crystal & space group & system & method & remark & energy of formation [eV] \\
\hline
ordered In$_{0.25}$Ga$_{0.75}$As & Pmm2 & neutral copper interstitial defect, 32 atoms per supercell, pure elements as reference & LDA & doubtful: it includes the strain energy of another functional's geometry & 1.7 \\
SnIn$_{4}$Zn$_{3}$Ba$_{2}$ & P$\bar{4}$m2 & neutral zinc vacancy defect (5-fold site), 30 atoms per supercell, pure elements as reference & r²SCAN & - & 0.5 \\
AlCdCuS$_{3}$ & Cm & neutral sulfur vacancy defect (next to 2 Al, 1 Cd and 1 Cu), 36 atoms per supercell, pure elements as reference & r²SCAN & - & 3.9 \\
rutile-type ZrO$_{2}$ & - & neutral oxygen vacancy defect, oxygen-rich, 24 atoms/cell & GGA-PBEsol & - & 6.9 \\